Simulation summary

| compound | space group | functional | result |
|---|---|---|---|
| Gd2Ni3Si5 | Ibam | r²SCAN | largest spin moment within a sphere 7.04 μB; best other order less best altermagnet -2.3 meV per magnetic atom |
| EuRu4P12 | Im-3 | r²SCAN | unscreened plasma energy of free electrons 1.40 eV; lowest plasmon 20.03 eV; sunlight absorbed by an opaque piece 60 %; daylight through a 10 nm film 36 %; mean interband ε2 from 800 to 2500 nm 13 |